## MgScTiCSn (Pmmm)
LDA results
remark: doubtful: it includes the strain energy of another functional's geometry
mixing energy relative to MgSc2CSn and MgTi2CSn in the P4/mmm structure: 17.70 meV atom⁻¹